TaRu3Si2 in P4/mmm | WC | average DOS within approximately ±0.4 eV of the Fermi level: 0.517 states/eV per atom
Ti3NTe in Cmcm, neutral missing Ti atom (site 1 of 2), 30-atom simulation cell | GGA-PBEsol | average DOS within approximately ±0.4 eV of the Fermi level: 0.705 states/eV per atom
Ag5Cu in P-3m1 | GGA-PBEsol | average DOS within approximately ±0.4 eV of the Fermi level: 0.251 states/eV per atom
CaBSi in P-6m2, C at the B position, doped with 12.5% carbon | r2SCAN meta-GGA | average DOS within approximately ±0.4 eV of the Fermi level: 0.308 states/eV per atom